Simulation summary

## a-InGaZnO4 at a low density of 5.24 g/cm³, O atom (bonded to 1 In and 2 Ga at 1.85 to 2.24 Å), no defects, quench #7
r2SCAN with semicore states results
remark: such values missed their lab check; a learned potential made the glass
¹⁷O quadrupole coupling constant (C_Q): 5.09 MHz